Simulation summary

Calculations on the point defect Cd(Al) in γ-TiAl (P4/mmm) (1-in-16 replacement) with MACE-MPA-0 (machine-learned potential) yield a substitution energy E_sub of 1.00 eV.
Calculations on the point defect Ru(Cr) in C15 NbCr2 (1-in-16 replacement) with r²SCAN yield a substitution energy E_sub of -0.47 eV.
Calculations on the point defect P(Se) in Fr2PdSe2 (Immm) (1-in-14 replacement) with HSE06 yield a substitution energy E_sub of 1.77 eV.
Calculations on the point defect Ag(W) (15-fold site) in W5Si3 (C2/c) (1-in-20 replacement) with r2SCAN+SOC (remark: doubtful: it includes the strain energy of another functional's geometry) yield a substitution energy E_sub of 1.93 eV.